- Cu2FeSn3S8(11-20) surface (R-3m), no spin: r²SCAN+rVV10 specific surface energy 0.76 J/m^2